formula & space group & case & functional & remark & result \\
\hline
GaAlN$_{2}$ & P3m1, No. 156 & lead substitutional on gallium (site 1 of 2), site fraction 1/8 & AM05 & doubtful & net spin moment of the cell 0.123 μB; largest spin moment on one atom 0.026 μB \\
TiVSi$_{4}$ & P2/c, No. 13 & (010) surface, t$_{film}$ = 16.9 Å & DFT-PBE & - & mean distance to the nearest neighbour 2.507 Å; distance between the film's outermost nuclei 14.90 Å; shortest distance between two atoms 2.476 Å \\
Ti2SeS & Imm2 & - & PET-MAD-S 1.6 (machine-learned potential) & - & formation energy -1.47 eV/atom \\
molybdenum & - & (110) thin film, thickness ≈ 9 Å & PW91 & - & work function 4.82 eV \\
Nb$_{2}$TiC$_{3}$ & Immm, No. 71 & (010) surface, t$_{film}$ = 8.9 Å & DFT-PBE & - & work function 3.71 eV \\
wolframite-type manganese(II) tungstate & - & (001) surface, t$_{film}$ = 10.0 Å & hybrid DFT (HSE06) & - & magnetic moment 0.83 μB/atom \\
cubic Laves phase ScAl$_{2}$ & - & neutral aluminum vacancy, 24 atoms per supercell & DFT (r2SCAN) & - & mean outward shift of the defect site's first shell of neighbours -0.080 Å; largest shift of a host atom 0.088 Å \\
SnGe$_{3}$ & P$\bar{4}$m2, No. 115 & neutral tin-on-germanium antisite defect (next to 4 Ge), 32 atoms per supercell & DFT (r2SCAN) & - & density of states within about 0.4 eV of the Fermi level 0.036 states/eV per atom \\
L12 Au$_{3}$Ag & Pm$\bar{3}$m, No. 221 & (111) surface, t$_{film}$ = 4.7 Å & PET-OMAD-S (machine-learned potential) & - & surface energy 0.96 J/m2 \\
NbCrN & P4/nmm & Mo substituting for Cr, 1 in 8 & DFT-PBE & - & density of states within about 0.4 eV of the Fermi level 0.394 states/eV per atom \\
AuBr & P42/ncm & sheet, 1 layer & r2SCAN+D3(BJ) & - & electron affinity 3.21 eV \\
cubic BaPtAs & - & (001) surface, t$_{film}$ = 6.8 Å & DFT-PBE & - & surface energy 0.59 J/m2 \\
In$_{3}$PAs$_{2}$ & Imm2, No. 44 & (100) surface, t$_{film}$ = 6.4 Å & DFT-PBEsol & - & mean distance to the nearest neighbour 2.571 Å; distance between the film's outermost nuclei 4.810 Å; shortest distance between two atoms 2.517 Å \\
TiNbMoSi$_{6}$ & P2, No. 3 & neutral molybdenum-on-titanium antisite defect, 36 atoms per supercell & DFT-PBEsol & - & density of states within about 0.4 eV of the Fermi level 0.329 states/eV per atom \\
hcp Ru & P63/mmc & (0001) surface, 4.3 Å film & DFT-PBE & - & surface energy 2.54 J/m2 \\
Hf$_{2}$ZrTiO$_{8}$ & Pm, No. 6 & - & DFT-PBE & - & lattice constant a 6.368 Å; lattice constant b 3.971 Å; lattice constant c 9.518 Å \\